Computed values

Within SCAN+rVV10, Bi4Te4SO in P2/m (remark: doubtful: the cell and its end members may not have kept one structure) is found to have a mixing enthalpy with respect to R$\bar{3}$m Bi$_{2}$Te$_{2}$S and R$\bar{3}$m Bi$_{2}$Te$_{2}$O of 22.03 meV/atom.